A complex of an In vacancy and Si at the Ga position in ZnGaInO$_{4}$ (P2/m) (Ga and Zn ordered in rows, charge -1, spin 1/2, on the In site with 6 O at a mean 2.19 Å, about C1 symmetry, nucleus: Zn with 5 O at 1.96 to 2.18 Å, 2.02 Å from the atom with the most spin) was studied in r2SCAN on HSE06 geometries, where its quadrupole coupling eQVzz/h of ⁶⁷Zn equals 8.24 MHz and its net spin on the atom (in its Voronoi cell) equals 0.020 electrons. Within transition-state theory on HSE06-D3(BJ)//r2SCAN+rVV10, the reaction Hf-N-H* + AlMe3 → Hf-N-AlMe2* + CH4 (next cycle's ligand exchange; following N-H* + HfCl4 → N-HfCl3* + HCl and then N-HfCl3* + NH3 → N-HfCl2(NH2)* + HCl and then N-HfCl2(NH2)* + NH3 → N-HfCl(NH2)2* + HCl and then N-HfCl(NH2)2* + NH3 → N-Hf(NH2)3* + HCl; the grafted Hf is bonded to one N and two NH2 of the surface) on β-Si$_{3}$N$_{4}$(0001), surface coverage 6.0 NH$_{2}$ nm⁻² and 6.0 NH nm⁻² (1.50 nm² cell) (remark: r2SCAN+rVV10 missed its lab check on barriers) is found to have a log10 of the rate constant of crossing the barrier in s⁻¹ (from the adsorbed state, 100 °C) of -4.2, a log10 of the rate constant of crossing the barrier in s⁻¹ (from the adsorbed state, 200 °C) of -0.7, a log10 of the rate constant of crossing the barrier in s⁻¹ (from the adsorbed state, 300 °C) of 1.6 and a log10 of the rate constant of crossing the barrier in s⁻¹ (from the adsorbed state, 400 °C) of 3.2. the complex of TiHBr$_{3}$ with AlH$_{2}$Br formed when TiBr$_{4}$ and AlH$_{3}$ exchange ligands in the gas phase (singlet) was studied in PBE0-D3(BJ)//ωB97X-D3(BJ) (remark: not checked against measurements), where its enthalpy at 298 K relative to the separated reactants equals -92.6 kJ/mol. the gas-phase reaction Al(OMe)3 → Al(OMe)2 + OMe was studied in a collision-limit estimate on ωB97M-V//PBE0-D3(BJ) (remark: not checked against measurements), where its log10 of an upper bound on the high-pressure rate constant in s⁻¹ (200 °C) equals -33.4, its log10 of an upper bound on the high-pressure rate constant in s⁻¹ (300 °C) equals -24.2 and its log10 of an upper bound on the high-pressure rate constant in s⁻¹ (400 °C) equals -17.7. Within r2SCAN, Mo (Im$\bar{3}$m) (under a constant hydrostatic tension of 2 GPa, in tension along [111], other stresses relaxed, stress and strain counted from the hydrostatic state) (remark: past the first instability in r2SCAN) is found to have a transverse strain (perpendicular to the load and to [1-10], at 22.5% tensile strain) of -5.9 %, a transverse strain (perpendicular to the load and to [1-10], at 25% tensile strain) of -6.5 % and a transverse strain (perpendicular to the load and to [1-10], at 27.5% tensile strain) of -7.2 %. layered hexagonal (held flat) Al0.75Sc0.25N with Mg on 12.5% of the cation sites and compensating vacancies on 4.17% of the N sites (stress-free, one quasi-random Al30Sc12Mg6N46 cell) was studied in r2SCAN+rVV10, where its effective coordination number of Al equals 4.4, its mean bond length of Al equals 1.961 Å, its effective coordination number of Mg equals 4.2, its mean bond length of Mg equals 2.060 Å, its effective coordination number of Sc equals 4.6 and its mean bond length of Sc equals 2.106 Å. Within r2SCAN+rVV10//rev-vdW-DF2, surface decomposition of CH$_{3}$C(CH$_{3}$)O* to CH$_{3}$CCH$_{3}$* + O* on the Si termination of TiSi$_{2}$(111) in the C54 phase (remark: the same calculation in rev-vdW-DF2 missed its lab check) is found to have an activation barrier from the adsorbed reactant of 0.52 eV and an energy of the transition state relative to the gas-phase reactant of -0.72 eV. oxygen vacancy with incorporated fluorine near the interface between amorphous Al$_{2}$O$_{3}$ and the amorphous InGaZn$_{4}$O$_{7}$ beneath it (0.7 Å into the amorphous Al2O3 from interface 1) was studied in HSE06 (remark: one site in one model; includes a wider rearrangement of the stack; a lower structure may be missing; not checked against measurements), where its passivation reaction energy (negative if exothermic) exchanging atoms with F2 molecules (Fermi level at mid-gap of amorphous InGaZn4O7) equals -3.26 eV and its passivation reaction energy (negative if exothermic) from HF, releasing 1/2 H2 (Fermi level at mid-gap of amorphous InGaZn4O7) equals -0.35 eV.